Calculated properties

When an F atom (bonded to C, and to Al of the surface) of intact adsorbed CH2F2 on clean (0001) face of Al2O3 in the alpha phase (adsorbate coverage of 0.73 per nm²) is calculated with r²SCAN+rVV10, the d(F–C) is 1.47 Å, the adsorbate–substrate bond distance d(F–Al) is 1.91 Å and the height along the surface normal, measured from the adsorbate-free slab's topmost heavy atom is 2.1 Å.
We ran r²SCAN+rVV10 on an F atom (bonded to C, and to Hf of the surface) of intact adsorbed CHF3 on amorphous HfO2 surface at a coverage of 6.7 F atoms per nm² (adsorbate coverage of 0.84 per nm²) (remark: one small patch, and a learned potential made the glass; the surface is metastable, as it has a lower form) and found that its d(F–C) is 1.38 Å, its adsorbate–substrate bond distance d(F–Hf) is 2.52 Å and its height along the surface normal, measured from the adsorbate-free slab's topmost heavy atom is -1.4 Å.
We ran RPBE at r²SCAN's lattice on a substitutional F dopant in carbon (C) (Fd-3m) (q = -1, C3v) and found that its d(F–C) at the defect is 1.344 Å.